Computed values

At the r2SCAN molecular dynamics level, the recoil ejection of HfCl from the surface of m-HfO₂(1̄11) surface, modified from bare by replacing O with 2 Cl (0.8 nm⁻²) (outward-normal kick to the whole HfCl group incl. shared ligands, 5 Hf-O, 1 Hf-Cl and 1 Cl-Hf bonds to the surface, Hf 1.77 Å below the highest atom, 1.31 nm² cell, 0 K, one trajectory, 19.6 eV recoil, departing fragment = kicked atoms plus ligands that stayed on them, minus any that broke away) (remark: may be off, as the trajectory didn't conserve energy well) shows a fragment magnetic moment from atomic-sphere integration, t = 13.9 fs of 0.00 Bohr magnetons, a fragment magnetic moment from atomic-sphere integration, t = 25.55 fs of 0.00 Bohr magnetons, a fragment magnetic moment from atomic-sphere integration, t = 41.04 fs of 0.00 Bohr magnetons, a fragment magnetic moment from atomic-sphere integration, t = 57.25 fs of 0.00 Bohr magnetons, a fragment magnetic moment from atomic-sphere integration, t = 77.99 fs of 0.00 Bohr magnetons and a fragment magnetic moment from atomic-sphere integration, t = 108.08 fs of 0.00 Bohr magnetons.
At the CCSD(T)//ωB97X-D3(BJ) level, the gas-phase dissociative electron attachment e⁻ + SbMe2(tBu) → SbMe(tBu) + CH3⁻ (remark: not checked against measurements) shows a 0 K thermochemical threshold energy of 2.46 eV.
At the r2SCAN meta-GGA level, C2/m β-Ga₂O₃ with 4.17% Se-for-Ga substitution (1.6×10²¹ dopants per cm³) (charge-neutral periodic doping, site bonded to 4 oxygen atoms, cell fixed to the undoped r2SCAN lattice, dopant site symmetry m, no spin-orbit interaction) (remark: not checked against measurements; another form is close in energy, and other methods may prefer it) shows a calculated mean position of the lowest impurity band in the minority spin channel within the gap above E_VBM of 0.94 eV, a calculated bottom of the lowest minority-spin dopant-induced band in the gap, with respect to the VBM of 0.62 eV, a calculated lowest spin-minority gap impurity band, upper edge above the VBM of 1.04 eV, an electron filling of the lowest-energy minority-spin impurity band in the bandgap of 100 %, a Se-projected weight of the lowest spin-minority gap impurity band of 16 % and a contribution of the neighbors of Se to the lowest minority-spin impurity band in the gap of 65 %.
According to LAK with a full core hole on r2SCAN geometries, an O atom (neighbours Zn at 1.92 Å (which has 4 O), In at 2.07 Å (5 O), In at 2.10 Å (6 O), In at 2.42 Å (6 O); 1.86 Å from the defect) at an O vacancy (charge +2; the missing O was bonded to 3 In and 1 Zn; nearest metals Zn at 1.9 Å, In at 2.3 Å, In at 2.6 Å, In at 2.7 Å and In at 3.2 Å) in amorphous In-Zn oxide (In:Zn = 2:1) (remark: such values missed their lab check; a learned potential made the glass) has an oxygen K-edge absorption threshold shift ΔE relative to the same atom in the absence of the defect of 0.43 eV and a shift of the intensity-weighted mean energy of the O K-edge absorption vs. the same atom with the defect absent of 0.05 eV.
According to HSE06 hybrid DFT, interstitial Cu in Ga3AlP4 (P-43m) (an ordered alloy, with the pure elements as reservoirs) (remark: a lower state may be missing; not checked against measurements) has a defect formation energy at mid-gap of 1.35 eV, a lowest-formation-energy charge state at midgap of 1 e, a formation energy E_f of the defect with charge +1 for a Fermi level at the top of the valence band of 0.21 eV and a formation energy E_f of the defect with charge 0 for a Fermi level at the top of the valence band of 2.35 eV.
At the RPBE-D3//r2SCAN+rVV10 level, EtOH adsorbed on fluorinated α-Al2O3(1-102), with 8.2 terminal F and 8.2 bridging F per nm² (molecular adsorption, coverage 0.82 nm⁻²) (remark: not checked against measurements; the surface is metastable, as it has a lower form; a bond of the surface opens) shows an energy of adsorption, negative when adsorption is favorable of -1.95 eV.
According to r2SCAN meta-GGA, a Te monovacancy paired with a H interstitial in zinc-blende cadmium telluride (F4̄3m) (charge +1, atom: Cd with 1 H at 1.95 Å and 3 Te at 2.84 to 2.96 Å, 1.9 Å from the defect) has a Cd Bader charge q (ground state) of 0.66 e and a shift in the QTAIM atomic charge of Cd from its value in the defect-free crystal of 0.06 e.
At the r2SCAN meta-GGA level, an O atom (bonded to 1 In and 2 Ga; 3.76 Å from the defect) at an O vacancy (charge +2; the missing O was bonded to 4 In; nearest metals In at 2.2 Å, In at 2.5 Å, In at 2.6 Å, In at 2.7 Å and In at 3.1 Å) in amorphous mixed oxide of indium, gallium and zinc in the atomic proportions 3:1:1 (remark: not checked against measurements; a learned potential made the glass; without the cell's charged background, about 0.2 eV higher per unit of positive charge; with the core hole its sign may differ) shows an initial-state O 1s core-level shift (CLS) from the mean O binding energy in the defect-free film of 0.30 eV and a ΔEB(O 1s, initial state) with respect to the same site in the defect-free cell of 0.06 eV.
At the DFT (PBEsol) level, Al on a Si site at the Si-terminated NiSi₂(111)/Ti-terminated TiN(111) coincidence interface (area per solute 0.88 nm², supercell with 7:12 surface cells, rotation angle 10.9°, in-plane strains in TiN of -2.8% and -2.8%) (remark: the same calculation in r2SCAN missed its lab check; an idealized interface, with no sites tried inside the TiN; the conductor would break within itself first) shows a ΔW_sep per solute atom (Rice-Wang), solute on the NiSi₂ fracture surface, negative for embrittlement of 0.08 eV.
According to RPBE, GB diffusion of Cu in the Σ5 (310)[001] symmetric tilt GB of fcc Rh (remark: the same calculation in r2SCAN missed its lab check) has a relative energy of substitutional Cu, referenced to the most stable Cu state there of 0.00 eV, a relative energy of the substitutional Cu–vacancy pair on Rh sites, referenced to the most stable Cu state there of 1.20 eV and a relative energy of the Cu interstitial or interstitialcy, referenced to the most stable Cu state there of 0.45 eV.
According to PBEsol on HSE06 geometries, a substitutional Be impurity at the Ga site paired with a substitutional P impurity at the N site in wurtzite gallium nitride (charge 0, spin 1/2, about Cs symmetry, nucleus: N with 1 Be at 1.74 Å and 3 Ga at 1.94 to 1.97 Å, 3.02 Å from the atom with the most spin) (remark: the sign means little, as η is near 1) has a CQ(¹⁴N) of -0.91 MHz.
At the rev-vdW-DF2//r2SCAN+rVV10 level, the reaction O-H* + GaCl3 → O-GaCl2* + HCl (first ligand exchange) on amorphous InGaZnO₄ with a surface OH density of 6.9 nm⁻² (simulation cell of area 1.16 nm²) (remark: not checked against measurements; includes a rearrangement of the surface; one patch of a glass that a learned potential made) shows a pre-reaction adsorption energy (negative = energetically favorable) of -2.01 eV.
According to DFT (PBEsol), the band of the Si-O stretch of OH bonded to Si (the lower in wavenumber of 2 such; one mode per cell) at the reacting site before the step O-H* + O-Ru(EtCp)* → (O)2Ru* + EtCpH (earlier: Ru(EtCp)(dmpd) binds at O-H and loses dmpd as Hdmpd; dmpd = 2,4-dimethylpentadienyl) on amorphous SiO₂ with 4.1 OH/nm² (simulation cell of 1.5 nm²) (remark: one small patch, and a learned potential made the glass) has an average length of the stretching bonds of 1.651 Å.
According to r2SCAN+rVV10, a free-standing (1̄11) slab of monoclinic (P21/c) ZrO₂ with 6 cation layers (with 2 H2O taken up on each face, doped with 2 N for O and 1 O vacancy per 44 Å² cell, dopants in the second cation layer) (remark: not checked against measurements; sensitive to the arrangement of H; the k-mesh can miss a band edge) has an E_vac − E_VBM at the surface closest to the dopants of 6.45 eV, a VBM depth below the far-side vacuum level of 6.22 eV, a surface electron affinity on the side of the slab closer to the dopants of 3.11 eV, a surface electron affinity on the side of the slab furthest from the dopant atoms of 2.88 eV and a calculated band gap (counting any surface states) of 3.34 eV.
According to harmonic transition-state theory on RPBE//rev-vdW-DF2, MoOF₄* dissociation to MoOF₃* + F* on CO/Mo(110) with 10.7 CO species/nm² (A = 1.12 nm²) (remark: any barrier to entering the layer is left out; may be too fast, as any rise to the separated fragments isn't counted) has a log₁₀ of the reaction probability per gas-surface collision at 300 °C, without blocking by the layer of -18.2.
According to HSE06 on r2SCAN geometries, a Zn atom (bonded to 4 O; 3.40 Å from the defect) at interstitial H (charge +1; as a hydroxyl; nearest metals In at 2.4 Å, Zn at 2.5 Å, In at 2.6 Å, In at 2.7 Å and In at 3.0 Å) in amorphous mixed oxide of indium, gallium and zinc in the atomic proportions 5:1:6 (remark: such values missed their lab check; a learned potential made the glass) has a ⁶⁷Zn quadrupolar coupling constant C_Q of 28.6 MHz.
At the r2SCAN ΔSCF on HSE06 geometries level, an N atom (bonded to 4 Ga at 1.92 to 1.97 Å; 3.2 Å from the defect's centre; 6.0 Å into the GaN from the interface at the N face (000-1) of GaN) at an N vacancy (charge +1; 6.0 Å into the GaN from the interface at the N face (000-1) of GaN) in a stack of Si3N4 on the polar faces of GaN (remark: atoms' shifts narrowly missed their lab check; one small model of the interface) shows a N 1s core-level shift relative to the same atom in the defect-free structure of 0.41 eV.
According to harmonic transition-state theory on optB88-vdW//rev-vdW-DF2, the reaction Ni(CH3CH(CH3)NC(CH3)NC(CH3)CH3)(iPr-amd)* → Ni(iPr-amd)* + CH3CH(CH3)NC(CH3)NC(CH3)CH3* on Al-terminated Ni2Al3(10-11) (iPr-amd: N,N'-diisopropylacetamidinate) (remark: the same calculation in rev-vdW-DF2 missed its lab check on barriers; the saddle has no imaginary mode on a rigid slab) has a log10(k1/s⁻¹), forward step, T = 200 °C of 7.4, a log10(k1/s⁻¹), forward step, T = 300 °C of 8.3, a log10(k1/s⁻¹), forward step, T = 400 °C of 9.0 and a 300 °C reverse rate constant per site at unit coverages, log10(k/s⁻¹) of -4.0.
According to r2SCAN+rVV10, a bilayer of ZrSSe (Se-Zr-S from the bottom) on SnS2 with its upper layer shifted 5/12 of the cell's long diagonal from AbC CbA stacking (sites lettered from the bottom, anions in capitals, strained to a common lattice, AbC AcB is at 1/3) (remark: not checked against measurements) has an energy difference relative to the AbC AcB stacking configuration of 6.37 meV per unit cell, a van der Waals gap (distance between facing atomic planes) of 3.192 Å and a potential step (top vacuum minus bottom vacuum) of 79.7 mV.
At the PBE0-D3(BJ)/SMD//B3LYP-D4 level, the cleavage of the Si-C bond of SiF₃-CH₂F by water in aqueous solution, with SiF₃-CH₂F as a cluster model of a low-k film as made or after a plasma (extra explicit H2O: 3, medium: pure water, path: associative, not the lowest found) (remark: this method missed its lab check; rough, as a constrained structure stands in for a saddle) shows a Gibbs energy of activation at 25 °C taken as the largest increase from the reactants or any preceding minimum of 129.3 kJ/mol.
At the HSE06 hybrid DFT level, a substitutional F impurity at the O site paired with a substitutional Zr impurity at the Y site in bixbyite yttria (charge +1, spin 1/2, on the Y site with 6 O at a mean 2.28 Å, about C1 symmetry, nucleus: O with 4 Y at 2.24 to 2.32 Å, 3.9 Å from the atom with the most spin) shows a p-projected spin magnetization within the atom's PAW sphere of 0.008 electrons.
At the optB86b-vdW level, PtSSe on GaS with the S plane at the interface (S-Pt-Se upward), AbbA CaB stacking (atomic planes listed from the bottom, A/B/C for anions, layers strained to share one in-plane unit cell) (remark: not checked against measurements) shows a potential step (top vacuum minus bottom vacuum) of 597.7 mV, an interlayer shear mode frequency in the rigid-layer approximation of 16.8 cm^-1 and a layer-breathing phonon frequency with the layers treated as rigid of 29.3 cm^-1.
At the B3LYP-D4/C-PCM level, the intermediate in the aqueous oxidation of the Si-H bond of Si(OSiH3)2(SiH3)-H (a cluster model of silicon's native oxide) by peracetic acid with HF (3 further explicit waters, etchant at 1 mol/L, its parts already together, multistep oxidation; at this point: adduct) shows a length of the Si–H bond to the leaving group of 1.491 Å.
At the r2SCAN meta-GGA level, an O atom (bonded to 3 Ga; 3.53 Å from the defect) at an O vacancy with two H 4.2 and 7.2 Å away (charge +2; as one H on metal and a hydroxyl; the missing O was bonded to 3 Ga; the metals nearest to the vacant site are Ga at 1.9 Å, Ga at 2.2 Å, Ga at 2.3 Å, Ga at 3.0 Å and Ga at 3.0 Å) in indium gallium oxide (amorphous, 1 In per 5 Ga) (remark: such values missed their lab check; a learned potential made the glass) shows an electric quadrupole coupling constant C_Q of the O-17 nucleus of 5.52 MHz and a quadrupole asymmetry parameter η of 0.03.
According to DD-PBE0, interstitial H in amorphous In-W oxide (In:W = 5:1) (mean over samples) (remark: a learned potential made the glass; not checked against measurements; single trapped electrons weren't searched, and may be lower in hybrids) has a level depth EC − ε(+1/-1) with each charge at its own most stable site (charge -1 limited to the hydride form) of -0.32 eV and a +1/-1 transition level depth below the conduction band edge, from the global-minimum site of each charge state of 0.10 eV.
At the LAK on r2SCAN geometries level, Ge-doped AlN (P63mc, 2.78% of Al sites substituted, 1.3×10²¹ cm⁻³) (periodic neutral impurities, r2SCAN lattice of the undoped host, spin-orbit coupling neglected) (remark: not checked against measurements) shows a mean energy of the majority-spin Ge p level in the conduction band (above the valence band edge) of 6.05 eV, a bottom of the majority-spin Ge p level in the conduction band (above the valence band edge) of 5.85 eV, a top of the majority-spin Ge p level in the conduction band (above the valence band edge) of 6.58 eV, a filling of the majority-spin Ge p level in the conduction band of 0.0 % and a share on Ge of the majority-spin Ge p level in the conduction band of 30 %.
At the PBE0-D3(BJ)/SMD//B3LYP-D4 with no outer waters level, the reaction [TiO(OH)₄]²⁻ + C₂H₅NO₂ ⇌ [TiO(C₂H₃NO₂)(OH)₂]²⁻ + 2 H₂O in aqueous solution (ligand, in any protonation state: acetohydroxamate) (remark: not checked against measurements, and ωB97M-V/SMD's mean absolute error on binding constants is 9.3 log units) shows a log K at 25 °C of 9.0.
At the harmonic transition-state theory on r2SCAN+rVV10//rev-vdW-DF2 level, bond cleavage in adsorbed SiBr₂I₂ yielding SiBrI₂* + Br* on the Mo/Si termination of tetragonal MoSi₂(110) (remark: the same calculation in rev-vdW-DF2 missed its lab check on barriers; the barrier may be too low, as DFT didn't follow the whole path) shows a log10(k1/s⁻¹), forward step, T = 200 °C of 9.6, a log10(k1/s⁻¹), forward step, T = 300 °C of 10.1, a log10(k1/s⁻¹), forward step, T = 400 °C of 10.5, a 300 °C reverse rate constant per site at unit coverages, log10(k/s⁻¹) of 2.5 and a reactive sticking coefficient at 300 °C (log10) of 0.0.
According to DD-r2SCAN, a substitutional Sb impurity at the La site in hexagonal lanthana (net spin moment: 0 μB for charge +2, 1 μB for charge +1, metastable defect configuration for charge +1) (remark: one charge is never the lowest (negative U); one vibration describes it poorly; such values missed their lab check) has a Huang–Rhys factor for lattice relaxation after the charge-state change +1 → +2, evaluated in charge state +2 of 63, an effective vibrational energy ħΩ of the charge +2 state along the +2/+1 configuration coordinate of 40 meV, a Huang–Rhys factor for lattice relaxation after the charge-state change +2 → +1, evaluated in charge state +1 of 69, an effective vibrational energy ħΩ of the charge +1 state along the +2/+1 configuration coordinate of 22 meV and a 0 K emission peak width (FWHM) for capture of a CBM electron by the +2 charge state of 0.36 eV.
According to ωB97M-V//ωB97X-D3(BJ), the gas-phase ligand exchange Ti(CH3)3I + Al(CH3)3 → Ti(CH3)4 + Al(CH3)2I (remark: not checked against measurements) has a ΔH of reaction at 298 K of 26.3 kJ/mol, a Gibbs free energy of reaction at 100 °C and 1 bar of 25.6 kJ/mol, a Gibbs free energy of reaction at 200 °C and 1 bar of 25.3 kJ/mol, a Gibbs free energy of reaction at 300 °C and 1 bar of 24.9 kJ/mol and a Gibbs free energy of reaction at 400 °C and 1 bar of 24.5 kJ/mol.
At the r2SCAN+rVV10 level, a shorted capacitor of polar (Pca21) HfO2 (111) between Ru(0001) electrodes (6 cation planes thick, hcp Ru strained to fit the film, abrupt single-domain model, polarization counted from cubic fluorite, with 1/2 H added for each outermost cation at its top interface, polarized away from the top interface) (remark: not checked against measurements) shows an n-type Schottky barrier shift at the top interface with respect to the stoichiometric case of 0.15 eV.
According to rev-vdW-DF2 with HSE06 band edges, a substitutional Re impurity at the Zn site in Zn₄SeS₃ (P4̄3m) (chemically ordered alloy, elemental reservoirs (Δμi = 0 for all species)) (remark: not checked against measurements) has a defect formation energy at mid-gap of 4.30 eV and a lowest-formation-energy charge state at midgap of 1 e.